First-principles data

[RPBE ΔSCF on r2SCAN+rVV10 geometries] clean W(110) surface, Ta atom (in C8H24N4Ta; bonded to 4 N, and to W of the surface) of the adsorbed product of the step Ta(NMe2)5 → Ta(NMe2)4* + NMe2*, coverage 0.88 per nm² (remark: its lab check passed, but had no case like this; its calibration, in a metal, may not carry over; the product may have lower forms; less sure for a transition metal in a compound): core-level Ta 4f7/2 binding energy (from the Fermi level, calibrated to one measured line) = 23.72 eV
[LAK on r2SCAN geometries] amorphous In2O3, O atom (bonded to 3 In; 1.78 Å from the defect) at interstitial H (charge +1; as a hydroxyl; nearest metals In at 2.4 Å, In at 2.7 Å, In at 2.8 Å, In at 2.9 Å and In at 3.7 Å) (remark: such values missed their lab check; a learned potential made the glass; the sign means little, as η is near 1): quadrupole coupling C_Q of ¹⁷O = 3.16 MHz